Sb₄Se₂STe₃ (P1, triclinic) / PBE+D3(BJ) / E_mix (ref. Sb₄S₃Te₃ and Sb₄Se₃Te₃, both P1) 0.689 meV/atom